Computed values

[revPBE] SnSi2Ge3N8 in Pm (remark: doubtful: it includes the strain energy of another functional's geometry): enthalpy of mixing ΔH_mix from the Pm end members Si₃Ge₃N₈ and Sn₃Ge₃N₈ = 64.22 meV atom⁻¹